Simulation summary

ordered Ge$_{2.5}$Si$_{0.5}$N$_{4}$ (space group #6), S$_\text{N}$ (site 2 of 8), 1 of 16 replaced by GGA-PBEsol (remark: doubtful) => energy of substitution 3.00 eV
Ti$_{2}$CuAl (space group #123), neutral V$_\text{Cu}$, 32-atom simulation cell, with respect to the elemental phases by r²SCAN (remark: doubtful: it includes the strain energy of another functional's geometry) => formation energy 1.72 eV
ordered Hf$_{0.25}$Zr$_{0.5}$Ti$_{0.25}$O$_{2}$ (space group #111), neutral V$_\text{Zr}$, 24 atoms/cell by GGA-PBE => avg. 1NN radial relaxation around the defect (+ outward, − inward) 0.216 angstrom, maximum atomic displacement in the host lattice 0.278 angstrom
CaMnAsBi (space group #119), Fe$_\text{Mn}$, at a (001) biaxial strain of +3% (ordered structure's axes), site fraction 1/10 by GGA-PBE => theoretical energy gap between occupied and unoccupied states 0.000 eV